Simulation summary

Ga1 Na3 P4 Sr3 in P6_3mc (at 300 K) was studied in r2SCAN+rVV10, where its median mean free path of heat carriers equals 33 nm, its median velocity of the phonons responsible for heat conduction equals 2.7 km s⁻¹ and its median lifetime of the phonons responsible for heat conduction equals 12 ps. Within r2SCAN+U, FeRuO4 in I41md (at 600 K) is found to have a median mean free path of heat carriers of 23 nm, a median velocity of the phonons responsible for heat conduction of 3.8 km s⁻¹ and a median lifetime of the phonons responsible for heat conduction of 5.2 ps. NbS3-I (at 300 K) was studied in r2SCAN+rVV10, where its median mean free path of heat carriers equals 54 nm, its median velocity of the phonons responsible for heat conduction equals 2.9 km s⁻¹ and its median lifetime of the phonons responsible for heat conduction equals 17 ps. Within r²SCAN, SrAg(SeO3)2 in C2/c (at 600 K) is found to have a median mean free path of heat carriers of 6.0 nm, a median velocity of the phonons responsible for heat conduction of 1.9 km s⁻¹ and a median lifetime of the phonons responsible for heat conduction of 2.7 ps.